Simulation summary

Formula; Space group; Case; Functional; Remark; Result; expt.
CoPtSi2; -; (010) film, about 12 Å thick (on the ordered crystal's own axes), with Ni for the outermost Pt; DFT-PBEsol; -; E_vac − EF 4.6 eV; -
monoclinic AlInO₃; Cm; -; DFT-PBEsol; -; volume per atom 11 Å³/atom; -
fcc Co; -; (110) face, film thickness 8.6 Å; revPBE; doubtful: it includes the strain energy of another functional's geometry; surface energy γ 2.3 J m⁻²; Co (Fm-3m): mean surface energy = 2.282 J/m² (high temperature, near melting point)
D022 Al₃Ti; I4/mmm; (100) face, film thickness 5.7 Å; WC; -; near-Fermi-level density of states (DOS, window half-width ≈ 0.2 eV) 0.870 states/eV per atom; -
trigonal HgTe₂Zn; P3m1; point defect P_Te (site 6 of 6), doped with 5.56% phosphorus; PBE+D3(BJ); -; calculated energy separation between the highest filled and lowest empty states 0.000 eV; -
trigonal Al₂InN₃; P3m1; (112̄0) face, film thickness 9.8 Å; optB86b-vdW; -; VBM depth below vacuum 5.4 eV; -
tetragonal CdMg₆O₈Zn; P4/mmm; point defect Va_Mg⁰ (site 1 of 3), 32-atom cell, chemical potentials of the pure elements; PET-OMat-S (machine-learned potential); -; E_form 6.9 eV; -
rhombohedral Co₃Ta; R3̄m; (0001) face, film thickness 10.3 Å; DFT-r2SCAN; -; net spin moment 0.6 μB per atom; -
Ga4TeSe2S; P3m1; -; DFT-HSE06; -; "calculated widest band gap in the vicinity of the Fermi level 1.242 eV; calculated energy separation between the highest filled and lowest empty states 1.242 eV"; -
LiGaS2; I-42d; (110) surface, 10.0 Å film; optB88-vdW; -; VBM depth below vacuum 6.4 eV; -
monoclinic AsB₂N; Cm; (010) face, film thickness 5.6 Å; DFT-PBE; -; calculated VBM–CBM gap 1.2 eV; -
monoclinic Mg₃O₅Zn₂; C2/m; -; DFT-PBEsol; -; wavenumber of the lowest-lying optical phonon at the Brillouin zone centre (negative if imaginary) 135.2 1/cm; -
Td-Te₂W; -; -; rev-vdW-DF2; -; near-Fermi-level density of states (DOS, window half-width ≈ 0.4 eV) 0.277 states/eV per atom; -
MgZnO2; P4/mmm; Sb substituting for Zn, under +3% of biaxial strain in the (001) plane, 1 in 8; DFT-PBE; -; substitutional energy 3.7 eV; -
γ-Y2Si2O7; P21/c; -; DFT-r2SCAN; -; min. internuclear distance 1.624 angstrom; -
hexagonal AgCaP; P6̄2m; point defect Va_P⁰ (next to 6 Ag and 3 Ca), 27-atom cell, chemical potentials of the pure elements; SevenNet-0 (machine-learned potential); -; E_form 1.2 eV; -
rhombohedral IrRu₅; R32; point defect Co_Ir, 1 out of 4; DFT-r2SCAN; -; "a-axis lattice constant 4.684 angstrom; unit-cell edge length c 12.80 angstrom; average bond length at the dopant site (12 nearest neighbors) 2.649 angstrom; change in cell volume per atom -1.117 %"; -
cubic ReSTe; F4̄3m; -; DFT-HSE06; -; calculated VBM–CBM gap 0.6 eV; -
AlBAs2; R3m; (11-20) surface, 9.3 Å film; PBE+D3(BJ); -; electron affinity (EA) 4.5 eV; -
Sn2GeSeTe2; P3m1; -; DFT-PBEsol; -; "stiffness matrix element C33 54.95 GPa; stiffness matrix element C44 40.89 GPa; Poisson's ratio (Hill) 0.229; longitudinal acoustic velocity (polycrystalline average) 3.578 km s⁻¹; transverse acoustic velocity vT in polycrystalline form 2.122 km s⁻¹; θD from the mean sound velocity 231.1 K"; -
rhombohedral AlGaIn₂O₆; R3̄; (112̄0) face, film thickness 7.9 Å; DFT-PBEsol; -; electron affinity (EA) 5.2 eV; -
orthorhombic As₂CoNi; Pnnm; (001) face, film thickness 7.2 Å; DFT (LDA); -; calculated VBM–CBM gap 0.0 eV; -
trigonal AlIn₅N₆; P3m1; point defect Va_In⁰ (site 2 of 5), 36-site supercell; DFT-r2SCAN; -; "calculated widest band gap in the vicinity of the Fermi level 0.216 eV; calculated energy separation between the highest filled and lowest empty states 0.216 eV"; -
monoclinic Pd₅PtSi₃; Cm; point defect Si_Pd⁰ (site 2 of 3), 27-site supercell; DFT-PBEsol; -; "average outward relaxation of the first-neighbor shell around the defect 0.132 angstrom; largest displacement of a host atom 0.238 angstrom"; -